DFT results

| crystal | space group | case | method | remark | result | observed |
|---|---|---|---|---|---|---|
| Ba4Ag2N | No. 11 | (010) surface plane, thickness t = 3.8 Å | optB88-vdW | doubtful: the cells may differ in a second way, such as a distortion that only some of them made, so their differences needn't come from the stated change | mean density of states in a window of roughly ±0.2 eV centred on EF 1.111 states/eV per atom | - |
| Ag2AlTe3 | No. 9 | - | r2SCAN meta-GGA | - | average volume per atom 31 Å³ per atom | - |
| SrAgP | P63/mmc | (11-20) surface, 8.7 Å film | DFT (PBEsol) | - | electron affinity (EA) 3.2 eV | - |
| NbPd2 | No. 139 | (100) surface plane, thickness t = 6.7 Å | r²SCAN+D3(BJ) | - | mean density of states in a window of roughly ±0.2 eV centred on EF 1.148 states/eV per atom | - |
| InMnF3 | No. 40 | (100) surface plane, thickness t = 8.1 Å | TASK | not the ground state | magnetization M 1.0 μB per atom | - |
| WP | No. 187 | - | r2SCAN meta-GGA | - | mean density of states in a window of roughly ±0.4 eV centred on EF 0.374 states/eV per atom | - |
| BaAgZn2 | No. 166 | (11-20) surface plane, thickness t = 9.0 Å | HISS+SOC | - | workfunction 2.9 eV | - |
| Ag2CuSnTe4 | No. 121 | (100) surface plane, thickness t = 15.3 Å | HSE06 hybrid DFT | - | mean density of states in a window of roughly ±0.2 eV centred on EF 0.293 states/eV per atom | - |
| Ag5BiTe6 | C2/m | neutral Ag-on-Te antisite (site 2 of 2), 36-atom cell, from the pure elements | DFT (PBEsol) | - | ΔEf 0.8 eV | - |
| LaZr2Sn | Cmcm | (001) surface, 8.8 Å film | r2SCAN meta-GGA | - | workfunction 3.3 eV | - |
| ordered HgS0.25Se0.75 | No. 31 | As dopant on a Se site (As_Se) (site 1 of 2), 1-in-12 replacement | r2SCAN meta-GGA | doubtful | net spin magnetisation per cell 0.500 μ_B; maximum site-projected spin moment 0.089 μ_B | - |
| B4PAs2Sb | No. 8 | (010) surface plane, thickness t = 6.8 Å | HSE06 hybrid DFT | - | electron affinity (EA) 4.5 eV | - |
| Ac2MnNiO6 | No. 12 | Ge dopant on a Mn site (Ge_Mn), 1-in-4 replacement | DFT (PBEsol) | - | net spin magnetisation per cell 17 μ_B; maximum site-projected spin moment 2.675 μ_B | - |
| TaRhP | Pnma | (010) surface, 7.5 Å film | rev-vdW-DF2 | - | computed band gap 0.0 eV | bulk TaRhP (C37 (Co2Si type), Pnma): band gap = 0 eV (a metal, no gap) |
| Ti2Co4GaAl | P4/mmm | Hg substituting for Al, 1 in 4 | r2SCAN meta-GGA | - | mean density of states in a window of roughly ±0.4 eV centred on EF 0.468 states/eV per atom; near-EF spin polarization 43.90 %; net spin magnetisation per cell 7.395 μ_B; maximum site-projected spin moment 0.839 μ_B | - |
| CaSc4Zn5 | P4/mmm | (110) surface, 4.7 Å film | HSE06 hybrid DFT | - | workfunction 3.5 eV | - |
| Cd3S2Se | C2/c | - | HSE06 hybrid DFT | - | computed band gap 0.7 eV | - |
| Nb5Se4 | No. 87 | Re dopant on a Nb site (Re_Nb) (7-fold site), 1-in-15 replacement | TASK | - | mean density of states in a window of roughly ±0.4 eV centred on EF 0.511 states/eV per atom | - |
| Cu2HgSnS2Se2 | No. 5 | neutral antisite Sn on the Hg sublattice (Sn_Hg), 32-atom host supercell, chemical potentials taken from the elemental phases | MACE-MPA-0+D3(BJ) (machine-learned potential) | - | ΔEf 0.1 eV | - |
| Mg2SiO4 | Cmc21 | - | DD-r²SCANH | - | computed largest spacing between adjacent energy levels near the Fermi level 8.797 eV; computed occupied-unoccupied gap 8.797 eV | Mg2SiO4 (forsterite, Pnma): band gap = 8.8 eV (298 K, approximate value) |
| ScVFe2 | No. 123 | - | DFT (PBEsol) | doubtful | average electron speed at the Fermi level 1.916 10⁵ m/s | - |
| Ni4ZnAl3 | P4/mmm | (110) surface, 4.0 Å film | r2SCAN meta-GGA | - | γ_surf 1.8 J/m² | - |
| Ca2Mg6Y | No. 191 | neutral antisite Ca on the Mg sublattice (Ca_Mg), 27-atom host supercell, chemical potentials taken from the elemental phases | SevenNet-l3i5 (machine-learned potential) | - | ΔEf 0.5 eV | - |
| TiNi3Si4 | No. 26 | neutral vacant Si site (Va_Si) (site 4 of 4), 32-atom host supercell, chemical potentials taken from the elemental phases | MACE-MPA-0 (machine-learned potential) | - | ΔEf 1.8 eV | - |